DFT results

At the DFT-PBEsol level, a neutral aluminum antisite on the molybdenum site (AlMo) in cesium aluminum molybdate (CsAlMo2O8) in #164 (36-atom supercell, referenced to the pure elements) shows an E_form of 5.2 eV. At the optB88-vdW level, an antimony-for-germanium substitution (SbGe) (site 1 of 6) in SnSiGe2 in #156 (1/18 substitution) (remark: doubtful: it includes the strain energy of another functional's geometry) shows a substitution energy of 0.5 eV. According to r²SCAN+D3(BJ), a phosphorus-for-selenium substitution (PSe) (site 2 of 3) in ZrPt2Se6 (zirconium platinum selenide) in #164 (1/24 substitution) has a density of electronic states g(E) within roughly 0.4 eV on either side of the Fermi level of 0.184 states/eV per atom. According to DFT (r2SCAN), the (110) SnGeSb2 surface in #122 (8.6 Å slab) has a WF of 4.3 eV. At the hybrid DFT (HSE06) level, an atomically thin sheet of Pt2Hf2Se7S (remark: doubtful) shows an ionization energy of 5.8 eV. According to BLYP, a (001) slab of molybdenum dioxide (MoO2) in #227 (4.1 Å slab) has a density of electronic states g(E) within roughly 0.2 eV on either side of the Fermi level of 0.404 states/eV per atom. According to DFT-PBE, Li5Al4 intermetallic in #164 has an average volume per atom of 16 A^3/atom. According to DFT-PBEsol, a (110)-oriented slab of cobalt disilicide (CoSi2) (around 9 angstroms thick, outermost silicon swapped out for titanium) has a magnetic moment per atom of 0.0 μ_B/atom. According to PBE+D3(BJ), an atomically thin sheet of VMo2S4Se2 in #8 (2-layer) has an average nearest-neighbor distance of 2.395 Å, a height difference Δz between the highest and lowest atoms of 9.268 Å and an average interlayer spacing of 5.992 Å. At the DFT (LDA) level, Sn2SiGeO8 in #1 shows an average electron effective mass of 0.54 m0. At the DFT-PBEsol level, a chlorine-for-selenium substitution (ClSe) (next to 4 Hg) in Zn3Hg3S4Se2 in #156 (1/6 substitution) shows a unit-cell parameter a of 4.003 Å, a lattice parameter c of 20.29 Å, an avg. dopant–NN distance (4 neighbors) of 2.858 Å and a change in average atomic volume of 0.856 %. At the WC level, high-temperature tetragonal niobium oxyphosphate shows a heat of formation of -2.5 eV/atom. At the DFT (r2SCAN) level, the (110) rock salt lanthanum arsenide surface in #225 (11.0 Å slab) shows an E_surf of 1.2 J/m². According to r²SCAN+D3(BJ), InGaPAs in Cm (remark: doubtful: it includes the strain energy of another functional's geometry) has a heat of formation of -0.4 eV/atom. According to DFT-PBEsol, the (001) cubic scandium nitride surface (4.5 Å slab) has an average nearest-neighbor distance of 2.114 Å, a distance between the top and bottom atomic planes of the slab of 2.116 Å and a minimum interatomic distance of 2.114 Å. According to PET-OMat-S+D3(BJ) (machine-learned potential), orthorhombic magnesium silicon nitride has a heat of formation of -1.4 eV/atom.